Computed values

## AuS2Sc (R-3m, no. 166)
AK13 results
direction-averaged optical dielectric constant: 6.325
static refractive index n(0) averaged over directions: 2.515

## Al6WO12 (R-3)
r2SCAN+D3(BJ)-ATM results
direction-averaged optical dielectric constant: 3.961
static refractive index n(0) averaged over directions: 1.990
linear birefringence (e-ray index minus o-ray index): -0.035

## CsNa2S2SbSe2 (Fmm2, no. 42)
SOGGA11 results
direction-averaged optical dielectric constant: 3.704
static refractive index n(0) averaged over directions: 1.924

## BeZn3S4 (P-43m)
N12 results
direction-averaged optical dielectric constant: 5.339
static refractive index n(0) averaged over directions: 2.311
linear birefringence (e-ray index minus o-ray index): 0.000

## Fr2LuAgI3Br3 (Fmm2)
r²SCAN results
direction-averaged optical dielectric constant: 3.714
static refractive index n(0) averaged over directions: 1.927

## AgCCsSi (Ama2, no. 40)
r2SCAN+D3(BJ) results
remark: doubtful: it relaxed to a cell whose proportions differ from the given one's by over 8%
direction-averaged optical dielectric constant: 4.788
static refractive index n(0) averaged over directions: 2.188

## B2NP (P-4m2, no. 115)
PBEsol results
remark: doubtful
direction-averaged optical dielectric constant: 8.465
lattice thermal conductivity (κxx + κyy + κzz)/3 at 300 K: 96.39 W/(m·K)
lattice thermal conductivity perpendicular to the c axis at 300 K: 105.1 W/(m·K)
c-axis phonon thermal conductivity κph at T = 300 K: 79.02 W/(m·K)
directionally averaged lattice thermal conductivity at 300 K without isotope scattering: 102.1 W/(m·K)
static refractive index n(0) averaged over directions: 2.909

## AsB4GaP3Sb (P1, no. 1)
PBEsol results
direction-averaged optical dielectric constant: 11.31
static refractive index n(0) averaged over directions: 3.362

## GeIn2MgN4 (I-42m, no. 121)
PBEsol results
remark: doubtful
direction-averaged optical dielectric constant: 6.875
static refractive index n(0) averaged over directions: 2.622

## Cl6Rb2Zr (R-3, no. 148)
SG4 results
direction-averaged optical dielectric constant: 3.027
static refractive index n(0) averaged over directions: 1.740
linear birefringence (e-ray index minus o-ray index): 0.000

## Fr2Na2SeTe (Imma, no. 74)
r²SCAN results
direction-averaged optical dielectric constant: 4.086
static refractive index n(0) averaged over directions: 2.021

## Pb2SnMgSe4 (Pm)
PBEsol results
remark: doubtful
direction-averaged optical dielectric constant: 10.31
static refractive index n(0) averaged over directions: 3.211

## S2SeTeZn4 (Amm2, no. 38)
PBEsol results
remark: doubtful
direction-averaged optical dielectric constant: 7.303
static refractive index n(0) averaged over directions: 2.702

## LaLi2LuTe4 (P2/m, no. 10)
PBEsol results
remark: doubtful
direction-averaged optical dielectric constant: 8.996
static refractive index n(0) averaged over directions: 2.999

## Al3GaO4 (P1, no. 1), +2.4% strain along the [001] axis, no transverse cell relaxation
r2SCAN+D3(BJ) results
direction-averaged optical dielectric constant: 3.896
static refractive index n(0) averaged over directions: 1.974

## BaHgSe2 (Amm2)
EV93 results
direction-averaged optical dielectric constant: 6.665
static refractive index n(0) averaged over directions: 2.582

## Cl5FNa2Sn (Cm, no. 8)
r2SCAN+D3(BJ)-ATM results
direction-averaged optical dielectric constant: 2.744
static refractive index n(0) averaged over directions: 1.656

## In2MgO6Sn (R3, no. 146), +1% strain along the [1-100] axis, no transverse cell relaxation
r2SCAN+D3(BJ) results
direction-averaged optical dielectric constant: 4.043
static refractive index n(0) averaged over directions: 2.011

## HMgPRa (P3m1, no. 156), +0.5% (0001) biaxial strain
AK13 results
direction-averaged optical dielectric constant: 5.599
static refractive index n(0) averaged over directions: 2.366
linear birefringence (e-ray index minus o-ray index): -0.071

## Mg2CdZnS4 (P-42m)
PBEsol results
direction-averaged optical dielectric constant: 5.051
static refractive index n(0) averaged over directions: 2.248
linear birefringence (e-ray index minus o-ray index): -0.033

## Cu3La2O6Y (C2/m, no. 12)
PBEsol results
direction-averaged optical dielectric constant: 5.012
static refractive index n(0) averaged over directions: 2.239

## CdCl3Cs2I (I4mm, no. 107), same cell size and shape as Cs2PbCl3I
r²SCAN results
direction-averaged optical dielectric constant: 2.663
static refractive index n(0) averaged over directions: 1.632
linear birefringence (e-ray index minus o-ray index): -0.023

## Br3INa4 (I-42m, no. 121)
r2SCAN+D3(BJ)-ATM results
direction-averaged optical dielectric constant: 2.322
static refractive index n(0) averaged over directions: 1.524
linear birefringence (e-ray index minus o-ray index): 0.000

## Cl2CsI2KPd (P2/m, no. 10)
PBEsol results
remark: doubtful
direction-averaged optical dielectric constant: 3.904
static refractive index n(0) averaged over directions: 1.976

## HgZn3S4 (P-43m)
LDA results
remark: doubtful
direction-averaged optical dielectric constant: 7.223
static refractive index n(0) averaged over directions: 2.688

## half-Heusler GeIrTa
AK13 results
direction-averaged optical dielectric constant: 17.30
static refractive index n(0) averaged over directions: 4.160
linear birefringence (e-ray index minus o-ray index): 0.000

## SrCaI4 (Cmmm)
PBEsol results
direction-averaged optical dielectric constant: 3.663
static refractive index n(0) averaged over directions: 1.914

## Cd2SnTe6Zn3 (P3m1, no. 156)
PBEsol results
remark: doubtful
direction-averaged optical dielectric constant: 10.10
static refractive index n(0) averaged over directions: 3.178

## CsRb2Au3Sb2 (R-3m)
PBEsol results
remark: doubtful
direction-averaged optical dielectric constant: 9.256
static refractive index n(0) averaged over directions: 3.042

## Hf3ZrO8 (P1)
r²SCAN results
direction-averaged optical dielectric constant: 4.620
static refractive index n(0) averaged over directions: 2.149

## Au2F8LiNa (C2/m, no. 12)
PBEsol results
direction-averaged optical dielectric constant: 2.481
static refractive index n(0) averaged over directions: 1.575

## Au4Br3ISe4 (P1, no. 1)
r²SCAN results
remark: doubtful
direction-averaged optical dielectric constant: 8.662
static refractive index n(0) averaged over directions: 2.943